According to HSE06 on r2SCAN geometries, a Zn atom (bonded to 4 O; 3.63 Å from the defect) at an O vacancy holding one H (charge +1; as H on metal; the missing O was bonded to 1 Ga and 3 Zn; nearest metals Ga at 1.7 Å, Zn at 2.0 Å, Zn at 2.3 Å, Zn at 2.4 Å and Zn at 3.4 Å) in gallium zinc oxide (amorphous, 1 Ga per 5 Zn) (remark: such values missed their lab check; a learned potential made the glass) has a QCC C_Q for Zn-67 of 22.0 MHz.
At the r2SCAN level, a Zn atom (bonded to 4 O at 1.95 to 2.03 Å) in gallium zinc oxide (amorphous, 1 Ga per 1 Zn) (defect-free, quenched sample 4) (remark: such values missed their lab check; a learned potential made the glass) shows a QCC C_Q for Zn-67 of 12.6 MHz and a quadrupolar asymmetry parameter ηQ of 0.63.
According to LAK on r2SCAN geometries, a Zn atom (bonded to 4 O; 3.42 Å from the defect) (the lower in coupling of 2 such) at an O vacancy with one H 2.5 Å away (charge -1; as H on metal; the missing O was bonded to 1 Ga and 2 Zn; the metals nearest to the vacant site are Zn at 1.3 Å, Ga at 1.7 Å, Ga at 2.8 Å, Zn at 2.9 Å and Zn at 3.4 Å) in amorphous In-Ga-Zn-O (In:Ga:Zn = 1:3:6) (remark: such values missed their lab check; a learned potential made the glass; metals trap two of the electrons, and in HSE06 such forms are almost never as stable as charge +1) has a QCC C_Q for Zn-67 of 19.0 MHz.
At the r2SCAN level, a Zn atom (bonded to 4 O at 1.92 to 2.21 Å) in gallium zinc oxide (amorphous, 1 Ga per 2 Zn) (defect-free, quenched sample 3) (remark: such values missed their lab check; a learned potential made the glass) shows a QCC C_Q for Zn-67 of 27.8 MHz and a quadrupolar asymmetry parameter ηQ of 0.13.
According to LAK on r2SCAN geometries, a Zn atom (bonded to 4 O; 3.05 Å from the defect) at an O vacancy holding one H (charge -1; as H on metal; the missing O was bonded to 2 In and 2 Zn; nearest metals In at 1.9 Å, Zn at 2.1 Å, Zn at 2.1 Å, In at 2.2 Å and Zn at 3.5 Å) in amorphous In-Zn oxide (In:Zn = 1:2) (remark: such values missed their lab check; a learned potential made the glass; it may ionize in a larger cell; metals trap two of the electrons, and in HSE06 such forms are almost never as stable as charge +1) has a QCC C_Q for Zn-67 of 25.0 MHz.
According to HSE06 on r2SCAN geometries, a Zn atom (bonded to 4 O; 3.94 Å from the defect) at an O vacancy (charge +2; the missing O was bonded to 1 Ga and 2 Zn; nearest metals Zn at 2.1 Å, Zn at 2.3 Å, Ga at 2.9 Å, Zn at 3.1 Å and Zn at 3.2 Å) in amorphous In-Ga-Zn oxide (In:Ga:Zn = 1:1:4) (remark: such values missed their lab check; a learned potential made the glass) has a QCC C_Q for Zn-67 of -11.5 MHz.
According to r2SCAN, a Zn atom (bonded to 3 O and 1 H; to 3 O without the defect; 1.72 Å from the defect) at two interstitial H from a split H2 (charge 0; as one H on metal and a hydroxyl; the metals nearest to either H are Zn at 1.7 Å, Zn at 1.7 Å, Zn at 2.3 Å, Zn at 2.4 Å and Zn at 2.6 Å) in amorphous In-Zn oxide (In:Zn = 1:5) (remark: such values missed their lab check; a learned potential made the glass) has a QCC C_Q for Zn-67 of 20.9 MHz and a quadrupolar asymmetry parameter ηQ of 0.86.
According to HSE06 on r2SCAN geometries, a Zn atom (bonded to 4 O; 3.46 Å from the defect) at an O vacancy holding one H (charge +1; as H on metal; the missing O was bonded to 4 In; nearest metals In at 2.1 Å, In at 2.2 Å, In at 2.4 Å, In at 2.7 Å and Zn at 3.0 Å) in amorphous In-Ga-Zn-O (In:Ga:Zn = 2:1:3) (remark: such values missed their lab check; a learned potential made the glass) has a QCC C_Q for Zn-67 of -27.2 MHz.